With PET-OMAD-S (machine-learned potential), we obtain for TiMo2RuC2 (space group Imm2, #44) an energy of formation of -0.20 eV/atom.

Calculations on Fe2CoPt3NiRh (space group Pmm2, #25) ((1+1) SL) with SevenNet-0 (machine-learned potential) yield an energy of formation of -0.09 eV/atom.

With DFT (LDA), we obtain for BaSrTiSnO6 (space group P4mm) (1 + 1 superlattice) an energy of formation of -3.08 eV/atom.

Calculations on ZrHfCN (space group P4/mmm, #123) with DFT-PBEsol yield an energy of formation of -1.50 eV/atom.

With PET-OMAD-S (machine-learned potential), we obtain for CdHgZn2S2Se2 (space group P3m1, #156) ((1+1) SL) an energy of formation of -0.55 eV/atom.

With MACE-MPA-0 (machine-learned potential), we obtain for HgZnSeS (space group R3m) (2 + 2 superlattice) an energy of formation of -0.43 eV/atom.

Calculations on Ta2NbVC2 (space group P3m1, #156) ((1+1) SL) with DFT-PBEsol (remark: doubtful: it includes the strain energy of another functional's geometry) yield an energy of formation of -0.57 eV/atom.

Calculations on Na2Ag2TeSe (space group P4mm, #99) ((1+1) SL) with MS2 (remark: doubtful: it includes the strain energy of another functional's geometry) yield an energy of formation of -0.58 eV/atom.

Calculations on PtNiSi (space group F-43m, #216) with DFT (LDA) yield an energy of formation of -0.63 eV/atom.

With DFT-PBEsol, we obtain for KSnP (space group P63mc) an energy of formation of -0.37 eV/atom.

Calculations on Ta3CN2 (space group P-6m2) with DFT-PBEsol yield an energy of formation of -1.02 eV/atom.

With PBE+D3(BJ), we obtain for sodium tetraiodoindate (NaInI4) (space group P3m1, #156) an energy of formation of -0.85 eV/atom.

With DFT-PBE, we obtain for TiVSiGe (space group Pmmn) (1 + 1 superlattice) (remark: doubtful: it includes the strain energy of another functional's geometry) an energy of formation of -0.35 eV/atom.

With PET-OMAD-S (machine-learned potential), we obtain for Ti6AlInC2 (space group Pmma, #51) ((2+2) SL) an energy of formation of -0.64 eV/atom.

With revPBE, we obtain for In2Ga2SbAs3 (space group R3m) (remark: doubtful: it includes the strain energy of another functional's geometry) an energy of formation of -0.21 eV/atom.

Calculations on BiScO3 (space group R3c) with LAK (remark: doubtful: it includes the strain energy of another functional's geometry) yield an energy of formation of -2.61 eV/atom.

Calculations on BaSrPt2Al2 (space group Pmm2, #25) ((2+2) SL) with PET-OMat-S (machine-learned potential) yield an energy of formation of -0.76 eV/atom.

With r²SCAN+D4, we obtain for CuAgIn2S4 (space group P-4m2, #115) ((1+1) SL) (remark: doubtful: it includes the strain energy of another functional's geometry) an energy of formation of -0.64 eV/atom.

As measured, AgInSe2 (I-42d) has a formation enthalpy of -241.8 kJ/mol. With DFT-PBEsol, we obtain for chalcopyrite AgInSe2 (space group I-42d) an energy of formation of -0.37 eV/atom.

Calculations on Pt2GeSi (space group Pmc21, #26) with vdW-DF-cx (remark: doubtful: it includes the strain energy of another functional's geometry) yield an energy of formation of -0.56 eV/atom.

With TPSS, we obtain for Sb3AlP4 (space group Pmm2) (remark: doubtful: it includes the strain energy of another functional's geometry) an energy of formation of 0.00 eV/atom.

With DFT-PBEsol, we obtain for In2Ga2P2BiSb (space group P3m1, #156) ((2+2) SL) an energy of formation of 0.01 eV/atom.

With MACE-MPA-0 (machine-learned potential), we obtain for Zr2CoP (space group P21/m, #11) an energy of formation of -0.95 eV/atom.

When PdSi (Pnma) is measured, the formation enthalpy is -57.7 kJ/mol (298 K). Calculations on MnP-type palladium monosilicide (space group Pnma, #62) with MACE-MPA-0 (machine-learned potential) yield an energy of formation of -0.55 eV/atom.

With rev-vdW-DF2, we obtain for a two-dimensional crystal of InGaTe2 an energy of formation of -0.23 eV/atom.

Calculations on BaSrO4 (space group Pmmn, #59) ((2+2) SL) with DFT-r2SCAN yield an energy of formation of -2.08 eV/atom.

With PET-MAD-S 1.6 (machine-learned potential), we obtain for InGaSb2 (space group P3m1, #156) ((1+1) SL) an energy of formation of -0.20 eV/atom.

Calculations on In2PSb (space group P-4m2, #115) with DFT-r2SCAN yield an energy of formation of -0.25 eV/atom.

With PET-OMat-S (machine-learned potential), we obtain for NiPd (space group P-3m1, #164) ((4+4) SL) an energy of formation of 0.09 eV/atom.

Calculations on SnPbSeTe (space group P4/mmm, #123) with DFT-PBE yield an energy of formation of -0.37 eV/atom.